First-principles data

Crystal & System & Theory & Remark & Mo–F separation at the saddle point for the bond that forms [Å] & O–Hf separation at the saddle point for the bond that forms [Å] & F–Hf separation at the saddle point for the bond that breaks [Å] & Lower bound on the magnitude of the imaginary vibrational frequency at the transition state [cm-1] \\
\hline
a-HfO2 surface covered with fluorine at 6.7 atoms/nm² & reaction F* + MoO2Cl2 → MoO2FCl2* (bound by one of its O in the place of that F), lateral cell area: 1.19 nm² & r²SCAN+rVV10 & one patch of a glass that a learned potential made; the slab has a lower form & 1.98 & 2.09 & 2.55 & 88 \\